crystal & case & method & remark & result \\
\hline
amorphous In-Zn oxide (In:Zn = 5:1) & In atom (bonded to 6 O at 2.12 to 2.28 Å), defect-free, quenched sample 7 & r2SCAN & such values missed their lab check, which had only other elements; a learned potential made the glass & QCC C_Q for In-115 -147 MHz; η (EFG) 0.14 \\
amorphous In-Ga mixed oxide with a molar In-to-Ga ratio of 1:1 & In atom (bonded to 5 O; 3.84 Å from the defect) (the higher in coupling of 2 such) at an O vacancy holding one H (charge +1; as H on metal; the missing O was bonded to 1 In and 2 Ga; nearest metals Ga at 1.6 Å, In at 2.1 Å, Ga at 2.1 Å, In at 3.5 Å and Ga at 3.7 Å) & LAK on r2SCAN geometries & such values missed their lab check, which had only other elements; a learned potential made the glass & QCC C_Q for In-115 200 MHz \\
amorphous 2:3:1 indium-gallium-zinc oxide & In atom (bonded to 5 O; to 4 O without the defect; 3.87 Å from the defect) at an O vacancy (charge +2; the missing O was bonded to 1 In and 2 Ga; nearest metals Ga at 1.9 Å, Ga at 2.3 Å, In at 2.5 Å, In at 3.0 Å and Ga at 3.2 Å) & HSE06 on r2SCAN geometries & such values missed their lab check, which had only other elements; a learned potential made the glass & QCC C_Q for In-115 -196 MHz \\
amorphous In-Ga mixed oxide with a molar In-to-Ga ratio of 3:1 & In atom (bonded to 5 O; to 6 O without the defect; 2.23 Å from the defect) at an O vacancy (charge 0; the missing O was bonded to 4 In; nearest metals In at 1.7 Å, In at 2.2 Å, In at 2.4 Å, In at 2.8 Å and In at 3.3 Å) & LAK on r2SCAN geometries & such values missed their lab check, which had only other elements; a learned potential made the glass; it may ionize in a larger cell & QCC C_Q for In-115 177 MHz \\
amorphous In₂O₃ (a-In₂O₃) & In atom (bonded to 6 O; 3.94 Å from the defect) at interstitial H (charge +1; as a hydroxyl; nearest metals In at 2.7 Å, In at 2.7 Å, In at 2.7 Å, In at 3.2 Å and In at 3.8 Å) & LAK on r2SCAN geometries & such values missed their lab check, which had only other elements; a learned potential made the glass; the structure isn't a minimum in HSE06 & QCC C_Q for In-115 184 MHz \\
amorphous In-Zn mixed oxide with a molar In-to-Zn ratio of 2:1 & In atom (bonded to 5 O at 2.11 to 2.30 Å), pristine, quenched model 3 & HSE06 on r2SCAN geometries & such values missed their lab check, which had only other elements; a learned potential made the glass & QCC C_Q for In-115 -72 MHz \\
amorphous In-Ga mixed oxide with a molar In-to-Ga ratio of 2:1 & In atom (with a share of the trapped electrons; neighbours O at 2.07, 2.16, 2.33 and 2.63 Å; nearest metal In at 2.94 Å; 2.13 Å from the defect) at interstitial H (charge -1; as a hydroxyl; nearest metals In at 2.1 Å, In at 2.4 Å, In at 2.4 Å, In at 2.7 Å and In at 2.8 Å) & LAK on r2SCAN geometries & such values missed their lab check, which had only other elements; a learned potential made the glass; the structure isn't a minimum in HSE06; it may ionize in a larger cell; metals trap two of the electrons, and in HSE06 such forms are almost never as stable as charge +1; the sign means little, as η is near 1 & QCC C_Q for In-115 318 MHz; η (EFG) 0.94 \\
amorphous 4:1:1 indium-gallium-zinc oxide & In atom (bonded to 5 O; to 6 O without the defect; 2.50 Å from the defect) at an O vacancy (charge +2; the missing O was bonded to 2 In, 1 Ga and 1 Zn; nearest metals Zn at 2.2 Å, Ga at 2.3 Å, In at 2.5 Å, In at 2.5 Å and Ga at 3.2 Å) & LAK on r2SCAN geometries & such values missed their lab check, which had only other elements; a learned potential made the glass; includes a lasting rearrangement of the glass & QCC C_Q for In-115 173 MHz \\
amorphous In-Ga-Zn oxide (In:Ga:Zn = 2:1:3) & In atom (bonded to 5 O at 2.05 to 2.22 Å), defect-free, quenched sample 5 & r2SCAN & such values missed their lab check, which had only other elements; a learned potential made the glass & QCC C_Q for In-115 218 MHz; η (EFG) 0.69 \\
a-InGaZnO₄ (cooling rate 3 K/ps) & In atom (bonded to 5 O; 2.84 Å from the defect) at an O vacancy holding two H (charge +2; as one H on metal and a hydroxyl; the missing O was bonded to 2 In and 2 Zn; nearest metals In at 2.1 Å, In at 2.1 Å, Zn at 2.2 Å, Zn at 2.5 Å and Ga at 3.4 Å) & r2SCAN & such values missed their lab check, which had only other elements; a learned potential made the glass & QCC C_Q for In-115 265 MHz; η (EFG) 0.06 \\
amorphous In-Zn mixed oxide with a molar In-to-Zn ratio of 1:1 & In atom (bonded to 6 O; 2.49 Å from the defect) at interstitial H (charge -1; as a hydroxyl; nearest metals In at 2.5 Å, In at 2.7 Å, In at 2.8 Å, In at 2.8 Å and In at 3.1 Å) & HSE06 on r2SCAN geometries & such values missed their lab check, which had only other elements; a learned potential made the glass; it may ionize in a larger cell; metals trap two of the electrons, and in HSE06 such forms are almost never as stable as charge +1 & QCC C_Q for In-115 199 MHz \\
amorphous In-Zn mixed oxide with a molar In-to-Zn ratio of 1:3 & In atom (bonded to 4 O; 2.80 Å from the defect) at interstitial H (charge -1; as a hydroxyl; nearest metals Zn at 2.3 Å, Zn at 2.4 Å, Zn at 2.4 Å, In at 2.7 Å and Zn at 2.8 Å) & LAK on r2SCAN geometries & such values missed their lab check, which had only other elements; a learned potential made the glass; it may ionize in a larger cell; metals trap two of the electrons, and in HSE06 such forms are almost never as stable as charge +1; includes a lasting rearrangement of the glass; the sign means little, as η is near 1 & QCC C_Q for In-115 -159 MHz \\